Au<sub>2</sub>BaBiSn [#119] by r2SCAN+rVV10 -> average QTAIM charge of Ba 1.35 e, average QTAIM charge of Au -0.84 e, average QTAIM charge of Sn 0.22 e, average QTAIM charge of Bi 0.11 e
Al<sub>3</sub>Ga<sub>8</sub> [#12] by r2SCAN -> ΔE<sub>f</sub> 0.13 eV/atom
BIr<sub>2</sub>La<sub>2</sub>Si<sub>2</sub> [#12] by r2SCAN -> average QTAIM charge of La 1.54 e, average QTAIM charge of Ir -1.71 e, average QTAIM charge of Si 0.20 e, average QTAIM charge of B -0.07 e
GaLaPRh<sub>2</sub> [#129] by r2SCAN -> Ga 4s PDOS per atom integrated over occupied states 1.1, centre of gravity of the occupied Ga 4s states with respect to the Fermi energy -6.69 eV, Ga 4p PDOS per atom integrated over occupied states 2.0, centre of gravity of the occupied Ga 4p states with respect to the Fermi energy -3.19 eV, P 3p PDOS per atom integrated over occupied states 3.5, centre of gravity of the occupied P 3p states with respect to the Fermi energy -4.75 eV
CoIMgO<sub>6</sub> [#149] by r2SCAN -> volume per atom 10.5 Å³/atom
InSe<sub>8</sub>V<sub>4</sub> [#166] by HSE06 -> theoretical E<sub>g</sub> (direct) 0.31 eV
ZrPdCuAl [P-6m2] by r2SCAN -> unscreened Drude ħω_p 3.53 eV, minimum unscreened ħω_p over polarizations 2.39 eV, first (lowest) plasmon energy 14.08 eV, solar absorptivity of the opaque material 48 %, daylight transmission at 10 nm thickness 26 %, width of the photon-energy range with hyperbolic dispersion 0.00 eV
Bi<sub>2</sub>In<sub>3</sub>La [#15] by r2SCAN+rVV10 -> average Bader volume per La atom 24.9 Å3, average Bader volume per In atom 26.9 Å3, average Bader volume per Bi atom 34.0 Å3